DFT results

Calculations on chlorine substituting for Co at the Σ5 (310)[001] symmetric tilt grain boundary in fluorite CoSi2 (solute coverage 1.12 atoms/nm²) with RPBE (remark: not checked against measurements; a lower structure may exist) yield a segregation energy from the same sort of site in bulk CoSi2 (negative if bound) (most stable site) of -0.43 eV.